Computed values

Formula	Space group	Case	Method	Remark	Mean density of states in a window of roughly ±0.4 eV centred on E_F [states/eV per atom]
Cs3Y3N2	P-62m	C substituting for N, 1 in 6	GGA-PBEsol	-	0.950
HfPtSe₄	No. 164	La dopant on a Pt site, 1 of 4 replaced	r2SCAN+rVV10	doubtful	0.190